DFT results

- Si(111), with one CH3 on each top Si atom, one impact of a neutral 25 eV Ar atom, incident along the normal, on a line that passes 1.03 Å from H 2.3 Å above the top and 1.30 Å from H 2.3 Å above the top, slab at 0 K, depths below the host's highest atom, negative above it: r²SCAN molecular dynamics (remark: one trajectory, not a mean) Ek(slab) after 416.4 fs 5.03 eV
- reconstructed a-SiO2 surface with F, one impact of a neutral 50 eV Ar atom, incident at 30° from the normal, on a line that passes 1.22 Å from F at the top and 0.88 Å from O 3.1 Å below the top, slab at 0 K, depths below the host's highest atom, negative above it: r²SCAN molecular dynamics (remark: one trajectory, not a mean; a learned potential made the glass) Ek(slab) after 199 fs 17.33 eV, Ek(slab) after 240.5 fs 16.69 eV, Ek(slab) after 322.9 fs 13.33 eV
- fluorinated monoclinic HfO2(-111), with 18.3 F per nm², after adding 6.1 HF per nm², one impact of a neutral 50 eV Ar atom, 0° off-normal, 0 K slab, initial line of flight 1.12 Å from H (z = 2.2 Å) and 0.58 Å from O (z = 2.9 Å), depth z positive into the slab from the outermost host atom: r²SCAN molecular dynamics (remark: the total energy wasn't well conserved; one trajectory, not a mean) Ek(slab) after 269.9 fs 16.22 eV
- Si0.5Ge0.5(100)-(2×1), with one Cl on each dimer atom, one impact of a neutral 50 eV Kr atom, incident along the normal, on a line that passes 0.53 Å from Cl 2.0 Å above the top and 1.22 Å from Ge at the top, slab at 0 K, depths below the host's highest atom, negative above it: r²SCAN molecular dynamics (remark: one trajectory, not a mean) Ek(slab) after 0.8 fs 0.00 eV, Ek(slab) after 6.7 fs 0.00 eV, Ek(slab) after 12.6 fs 0.01 eV, Ek(slab) after 18.6 fs 0.29 eV, Ek(slab) after 25.3 fs 5.87 eV, Ek(slab) after 26.4 fs 8.25 eV
- pristine TiN(100), one impact of a neutral 5 eV H atom, along the surface normal, targeted 0.1 Å off the highest Ti atom, path 0.10 Å from Ti (0.2 Å deep) and 0.10 Å from N (2.2 Å deep), 0 K slab, depth zero at the host's highest atom, positive downward: r²SCAN molecular dynamics (remark: one trajectory, not a mean; leaves out the loss to the electrons, which may be larger) Ek(slab) after 0.3 fs 0.00 eV, Ek(slab) after 2.1 fs 0.01 eV, Ek(slab) after 3.9 fs 0.03 eV, Ek(slab) after 6.1 fs 0.06 eV, Ek(slab) after 7.1 fs 0.19 eV, Ek(slab) after 9.2 fs 0.28 eV
- bare (110) face of W, one impact of a neutral 75 eV Ar atom, normal incidence, impact parameters 0.87 Å to top-layer W and 0.84 Å to W at depth 2.1 Å, slab at 0 K, depth measured from the topmost host atom, positive inward: r²SCAN molecular dynamics (remark: one trajectory, not a mean) Ek(slab) after 113.4 fs 16.71 eV, Ek(slab) after 700 fs 6.33 eV
- structurally reorganized variant of NH2- and NH-bearing amorphous Si3N4, one impact of a neutral 50 eV Ar atom, perpendicular incidence, path 1.32 Å from one N lying 3.1 Å below the top and 1.86 Å from a second N lying 2.8 Å below the top, slab temperature 0 K, depths referenced to the highest host atom, positive downward: r²SCAN molecular dynamics (remark: one trajectory, not a mean; a learned potential made the glass) Ek(slab) after 0.8 fs 0.00 eV, Ek(slab) after 5 fs 0.00 eV, Ek(slab) after 9.2 fs 0.00 eV, Ek(slab) after 13.4 fs 0.01 eV, Ek(slab) after 17.6 fs 0.19 eV, Ek(slab) after 22.9 fs 3.42 eV